DFT results

r2SCAN+rVV10 with HSE06 band edges run on Fm-3m NaCl(100) on Cmc21 Bi2SiO5(100) finished: valence offset (film less substrate) = -0.565 eV, conduction offset (film less substrate) = 2.38 eV
r2SCAN+rVV10 with HSE06 band edges run on HgF2(100) [Fm-3m]/InVO4(011) [Cmcm] finished: valence offset (film less substrate) = -0.492 eV, conduction offset (film less substrate) = -2.66 eV
r2SCAN+rVV10 with HSE06 band edges run on ZrSiO4(100) [I41/amd]/KErS2(0001) [R-3m] (remark: 4f levels left out) finished: valence offset (film less substrate) = -5.44 eV, conduction offset (film less substrate) = -2.15 eV
r2SCAN+rVV10 with HSE06 band edges run on P42/mnm MgF2(110) on Imma Zn2SnO4(001) [spinel (100)] finished: valence offset (film less substrate) = -3.27 eV, conduction offset (film less substrate) = 3.54 eV